| crystal | space group | theory | result |
|---|---|---|---|
| La$_2$AuAl$_3$ | Fmmm, orthorhombic | r²SCAN | nearest neighbours (Al–Al) 2.61 Å; nearest neighbours (Au–Al) 2.63 Å; nearest neighbours (La–Al) 3.32 Å; nearest neighbours (La–Au) 3.33 Å |
| Ba$_8$Bi$_5$S | I-4, tetragonal | r²SCAN+rVV10 | nearest neighbours (Ba–S) 3.31 Å; nearest neighbours (Ba–Bi) 3.48 Å |
| RbCr(C$_2$O$_4$)$_2$·2H$_2$O | C2/m, monoclinic | r²SCAN+U | nearest neighbours (H–O) 0.99 Å; nearest neighbours (C–O) 1.22 Å; nearest neighbours (Cr–O) 1.97 Å; nearest neighbours (Rb–O) 3.00 Å |
| BaZnOTe | P3m1, trigonal | r²SCAN+rVV10 | nearest neighbours (Zn–O) 1.89 Å; nearest neighbours (Ba–O) 2.57 Å; nearest neighbours (Zn–Te) 2.68 Å |
| LiMnTiF$_6$ | P321, trigonal | r²SCAN+U | nearest neighbours (Ti–F) 1.96 Å; nearest neighbours (Li–F) 2.00 Å; nearest neighbours (Mn–F) 2.10 Å |
| Nd$_2$Ni$_{12}$P$_7$ | P-6, hexagonal | r²SCAN | nearest neighbours (Ni–P) 2.13 Å; nearest neighbours (Nd–P) 2.91 Å |
| V | Pm-3n | r²SCAN | nearest neighbours (V–V) 2.38 Å |
| Mg7Al | I4/mmm | r²SCAN | nearest neighbours (Mg–Al) 3.07 Å; nearest neighbours (Mg–Mg) 3.07 Å |